Simulation summary

compound; space group; case; functional; remark; result
AlZnLa (110) surface; #12; 3.9 Å film; HSE06; doubtful: it includes the strain energy of another functional's geometry; surface energy 1.29 J/m2
Ta2MoCrN4; P-6m2; (11-20) surface, 5.7 Å film; HSE06; -; work function 3.61 eV
AgCoZr4; #124; -; PBEsol; -; formation energy -0.18 eV/atom
Nb7B6S; P-1; far pair; r2SCAN+SOC; doubtful: it includes the strain energy of another functional's geometry; interaction energy of the pair (negative for attraction) 0.132 eV
Sb8SeS5Te6; #8; -; r2SCAN+D3(BJ); doubtful: it includes the strain energy of another functional's geometry; formation energy -0.17 eV/atom
Pb8S5Se3; #2; -; r2SCAN; -; "lattice constant a 4.278 Å; lattice constant b 9.567 Å; lattice constant c 11.32 Å"
1T-hafnium ditelluride; -; K substituting for Hf, 1 in 9; rVV10; -; density of states within about 0.4 eV of the Fermi level 0.392 states/eV per atom
LaPtSn2; P21/m; Bi substituting for Sn (site 1 of 3), 1 in 16; HSE12s; -; density of states within about 0.4 eV of the Fermi level 0.291 states/eV per atom